Compound & System & Functional & Remark & Result \\
\hline
adsorbate layer of CH on Si-terminated C54-type TiSi$_2$(111) & simulation cell of 1.36 nm² in the surface plane & RPBE//rev-vdW-DF2 & not checked against measurements; the surface itself rearranges & average formation energy per adsorbate at a coverage of 5.1 nm⁻², relative to gas-phase CH$_4$ and H$_2$ 1.56 eV; average formation energy per adsorbate at a coverage of 8.8 nm⁻², relative to gas-phase CH$_4$ and H$_2$ 1.72 eV; average formation energy per adsorbate at a coverage of 11.0 nm⁻², relative to gas-phase CH$_4$ and H$_2$ 1.81 eV; average formation energy per adsorbate at a coverage of 11.7 nm⁻², relative to gas-phase CH$_4$ and H$_2$ 1.96 eV \\
an adlayer of Cp on Ni/Si-terminated NiSi(111) & 1.16 nm² cell & rev-vdW-DF2 & not checked against measurements & average formation energy per adsorbate at a coverage of 0.9 nm⁻², relative to gas-phase CH$_4$ and H$_2$ 4.28 eV; average formation energy per adsorbate at a coverage of 1.7 nm⁻², relative to gas-phase CH$_4$ and H$_2$ 4.33 eV; average formation energy per adsorbate at a coverage of 2.6 nm⁻², relative to gas-phase CH$_4$ and H$_2$ 4.37 eV; average formation energy per adsorbate at a coverage of 5.2 nm⁻², relative to gas-phase CH$_4$ and H$_2$ 5.68 eV \\
HCOO on Mo(111) & simulation cell of 1.2 nm² in the surface plane & RPBE//rev-vdW-DF2 & the surface itself rearranges & mean formation energy per adsorbate at 11.6 per nm², referenced to H$_2$O(g), CH$_4$(g) and H$_2$(g) 2.21 eV \\
adlayer of atomic Si on Si-terminated hexagonal MoSi2(10-11) & simulation cell of 1.07 nm² in the surface plane & r²SCAN+rVV10//rev-vdW-DF2 & not checked against measurements; at best metastable in rev-vdW-DF2 & average formation energy per adsorbate at a coverage of 16.9 nm⁻², relative to gas-phase SiH$_4$ and H$_2$ 0.04 eV \\
adlayer of CH$_3$C on Si-terminated PtSi(011) (axes b < a < c) & simulation cell of 1.58 nm² in the surface plane & RPBE//rev-vdW-DF2 & not checked against measurements; the surface itself rearranges; at best metastable in rev-vdW-DF2; lies above a mixture of thinner and denser layers in rev-vdW-DF2; may be far too high, as forms that rebuild the surface were set aside & average formation energy per adsorbate at a coverage of 6.3 nm⁻², relative to gas-phase CH$_4$ and H$_2$ 3.18 eV \\
N(CH$_3$)$_2$ adlayer on the Si-terminated NbSi$_2$ (10-12) facet & simulation cell of 1.53 nm² in the surface plane & optB88-vdW//rev-vdW-DF2 & not checked against measurements & mean formation energy per adsorbate at 0.7 per nm², referenced to CH$_4$(g), NH$_3$(g) and H$_2$(g) 0.50 eV; mean formation energy per adsorbate at 2.0 per nm², referenced to CH$_4$(g), NH$_3$(g) and H$_2$(g) 0.53 eV; mean formation energy per adsorbate at 3.3 per nm², referenced to CH$_4$(g), NH$_3$(g) and H$_2$(g) 0.78 eV; mean formation energy per adsorbate at 3.9 per nm², referenced to CH$_4$(g), NH$_3$(g) and H$_2$(g) 0.85 eV \\
NH$_2$ adlayer on the Si-terminated HfSi(210) surface (b < c < a) & simulation cell of 1.07 nm² in the surface plane & rev-vdW-DF2 & not checked against measurements; lies above a mixture of thinner and denser layers in rev-vdW-DF2 & average formation energy per adsorbate at a coverage of 14.0 nm⁻², relative to gas-phase NH$_3$ and H$_2$ -0.17 eV \\
P-adsorbed RuSi(110) (CsCl-type, mixed Ru/Si termination) & simulation cell of 0.97 nm² in the surface plane & RPBE//rev-vdW-DF2 & not checked against measurements; lies above a mixture of thinner and denser layers in rev-vdW-DF2 & average formation energy per adsorbate at a coverage of 12.3 nm⁻², relative to gas-phase PH$_3$ and H$_2$ -0.14 eV \\
CH$_3$C adlayer on the Al/Sc-terminated Al$_3$Sc(111) surface & simulation cell of 1.16 nm² in the surface plane & RPBE//rev-vdW-DF2 & not checked against measurements & average formation energy per adsorbate at a coverage of 0.9 nm⁻², relative to gas-phase CH$_4$ and H$_2$ 2.73 eV; average formation energy per adsorbate at a coverage of 2.6 nm⁻², relative to gas-phase CH$_4$ and H$_2$ 2.65 eV; average formation energy per adsorbate at a coverage of 3.4 nm⁻², relative to gas-phase CH$_4$ and H$_2$ 2.63 eV; average formation energy per adsorbate at a coverage of 6.9 nm⁻², relative to gas-phase CH$_4$ and H$_2$ 2.70 eV \\
acac adlayer/CoSi(100) (Co/Si termination) & 1.56 nm² cell, acac: acetylacetonate & RPBE//rev-vdW-DF2 & not checked against measurements & mean formation energy per adsorbate at 5.1 per nm², referenced to CH$_4$(g), H$_2$O(g) and H$_2$(g) 7.64 eV \\
an adlayer of TiCp on N/Ti-terminated TiN(100) & 1.07 nm² cell & rev-vdW-DF2 & not checked against measurements & adsorbate formation energy averaged over the layer, 0.9 nm⁻², with chemical potentials set by Ti(s), CH$_4$(g) and H$_2$(g) 5.22 eV; adsorbate formation energy averaged over the layer, 2.8 nm⁻², with chemical potentials set by Ti(s), CH$_4$(g) and H$_2$(g) 4.32 eV; adsorbate formation energy averaged over the layer, 3.7 nm⁻², with chemical potentials set by Ti(s), CH$_4$(g) and H$_2$(g) 4.28 eV; adsorbate formation energy averaged over the layer, 4.7 nm⁻², with chemical potentials set by Ti(s), CH$_4$(g) and H$_2$(g) 4.74 eV; adsorbate formation energy averaged over the layer, 5.6 nm⁻², with chemical potentials set by Ti(s), CH$_4$(g) and H$_2$(g) 5.13 eV \\
ethylcyclopentadienyl adsorbates on ruthenium (10-15) & simulation cell of 1.69 nm² in the surface plane & rev-vdW-DF2 & not checked against measurements & average formation energy per adsorbate at a coverage of 0.6 nm⁻², relative to gas-phase CH$_4$ and H$_2$ 4.36 eV; average formation energy per adsorbate at a coverage of 1.2 nm⁻², relative to gas-phase CH$_4$ and H$_2$ 4.37 eV; average formation energy per adsorbate at a coverage of 1.8 nm⁻², relative to gas-phase CH$_4$ and H$_2$ 4.42 eV; average formation energy per adsorbate at a coverage of 2.4 nm⁻², relative to gas-phase CH$_4$ and H$_2$ 4.44 eV; average formation energy per adsorbate at a coverage of 3.0 nm⁻², relative to gas-phase CH$_4$ and H$_2$ 4.95 eV; average formation energy per adsorbate at a coverage of 4.1 nm⁻², relative to gas-phase CH$_4$ and H$_2$ 5.66 eV \\
atomic H adlayer on Si-terminated Mo$_5$Si$_3$(110) & simulation cell of 1.01 nm² in the surface plane & rev-vdW-DF2 & not checked against measurements & mean energy of formation per adsorbate from H$_2$(g) at 1.0 per nm² -0.54 eV; mean energy of formation per adsorbate from H$_2$(g) at 4.0 per nm² -0.43 eV; mean energy of formation per adsorbate from H$_2$(g) at 6.0 per nm² -0.35 eV; mean energy of formation per adsorbate from H$_2$(g) at 8.0 per nm² -0.30 eV; mean energy of formation per adsorbate from H$_2$(g) at 9.9 per nm² -0.25 eV; mean energy of formation per adsorbate from H$_2$(g) at 11.9 per nm² -0.21 eV \\
an adlayer of CH3C on Rh(111) & 1.01 nm² cell & optB88-vdW//rev-vdW-DF2 & a forced packing, past saturation & average formation energy per adsorbate at a coverage of 10.9 nm⁻², relative to gas-phase CH$_4$ and H$_2$ 1.76 eV; average formation energy per adsorbate at a coverage of 11.9 nm⁻², relative to gas-phase CH$_4$ and H$_2$ 2.05 eV \\
SiCl(ads) on tetragonal WSi$_2$(112), Si termination & simulation cell of 1.24 nm² in the surface plane & optB88-vdW//rev-vdW-DF2 & not checked against measurements; the surface itself rearranges; at best metastable in rev-vdW-DF2 & mean formation energy per adsorbate at 9.6 per nm², referenced to SiH$_4$(g), HCl(g) and H$_2$(g) -1.04 eV \\
Ir adatoms on the Si-terminated (011) surface of IrSi (axes b < a < c) & simulation cell of 1.57 nm² in the surface plane & RPBE//rev-vdW-DF2 & not checked against measurements; the surface itself rearranges; lies above a mixture of thinner and denser layers in rev-vdW-DF2 & mean energy of formation per adsorbate from Ir(s) at 2.5 per nm² 0.96 eV; mean energy of formation per adsorbate from Ir(s) at 5.1 per nm² 0.82 eV; mean energy of formation per adsorbate from Ir(s) at 7.6 per nm² 0.74 eV \\
an adlayer of SiCl on W(110) & 1.14 nm² cell & optB88-vdW//rev-vdW-DF2 & a forced packing, past saturation & mean formation energy per adsorbate at 12.3 per nm², referenced to SiH$_4$(g), HCl(g) and H$_2$(g) -1.42 eV; mean formation energy per adsorbate at 14.1 per nm², referenced to SiH$_4$(g), HCl(g) and H$_2$(g) -0.62 eV \\
an adlayer of TaCp on N-terminated ε-TaN(10-11) & 1.96 nm² cell & rev-vdW-DF2 & not checked against measurements & adsorbate formation energy averaged over the layer, 3.6 nm⁻², with chemical potentials set by Ta(s), CH$_4$(g) and H$_2$(g) 4.03 eV; adsorbate formation energy averaged over the layer, 4.1 nm⁻², with chemical potentials set by Ta(s), CH$_4$(g) and H$_2$(g) 4.19 eV \\
SiH$_3$ on Ni(111) & simulation cell of 0.85 nm² in the surface plane & rev-vdW-DF2 & not checked against measurements & average formation energy per adsorbate at a coverage of 1.2 nm⁻², relative to gas-phase SiH$_4$ and H$_2$ -1.68 eV; average formation energy per adsorbate at a coverage of 2.4 nm⁻², relative to gas-phase SiH$_4$ and H$_2$ -1.67 eV; average formation energy per adsorbate at a coverage of 3.5 nm⁻², relative to gas-phase SiH$_4$ and H$_2$ -1.61 eV; average formation energy per adsorbate at a coverage of 4.7 nm⁻², relative to gas-phase SiH$_4$ and H$_2$ -1.47 eV \\
an adlayer of CH3CH(CH2)CH3 on Al/Rh-terminated RhAl(110) & 1.01 nm² cell & optB88-vdW//rev-vdW-DF2 & not checked against measurements; a forced packing, past saturation & average formation energy per adsorbate at a coverage of 6.9 nm⁻², relative to gas-phase CH$_4$ and H$_2$ 3.68 eV \\
an adlayer of atomic O on Si-terminated NiSi2(111) & 1.15 nm² cell & rev-vdW-DF2 & not checked against measurements; the surface itself rearranges; lies above a mixture of thinner and denser layers in rev-vdW-DF2 & mean energy of formation per adsorbate from O$_2$(g) at 5.2 per nm² -2.67 eV; mean energy of formation per adsorbate from O$_2$(g) at 7.8 per nm² -2.85 eV \\
an adlayer of Cp on Si-terminated TiSi(210) (axes b < c < a) & 0.97 nm² cell & r²SCAN+rVV10//rev-vdW-DF2 & not checked against measurements; the surface itself rearranges & average formation energy per adsorbate at a coverage of 2.1 nm⁻², relative to gas-phase CH$_4$ and H$_2$ 5.41 eV; average formation energy per adsorbate at a coverage of 3.1 nm⁻², relative to gas-phase CH$_4$ and H$_2$ 5.66 eV; average formation energy per adsorbate at a coverage of 4.1 nm⁻², relative to gas-phase CH$_4$ and H$_2$ 5.91 eV \\
atomic oxygen adsorbed as a layer on Ir(111) & simulation cell of 1.03 nm² in the surface plane & rev-vdW-DF2 & - & mean energy of formation per adsorbate from O$_2$(g) at 1.0 per nm² -1.98 eV; mean energy of formation per adsorbate from O$_2$(g) at 3.9 per nm² -1.91 eV; mean energy of formation per adsorbate from O$_2$(g) at 5.8 per nm² -1.83 eV; mean energy of formation per adsorbate from O$_2$(g) at 7.8 per nm² -1.76 eV; mean energy of formation per adsorbate from O$_2$(g) at 9.7 per nm² -1.61 eV; mean energy of formation per adsorbate from O$_2$(g) at 11.6 per nm² -1.46 eV \\
SiF adlayer on the Si-terminated CoSi$_2$ (111) facet & simulation cell of 1.12 nm² in the surface plane & optB88-vdW//rev-vdW-DF2 & not checked against measurements; the surface itself rearranges; at best metastable in rev-vdW-DF2 & mean formation energy per adsorbate at 13.5 per nm², referenced to HF(g), SiH$_4$(g) and H$_2$(g) -1.07 eV \\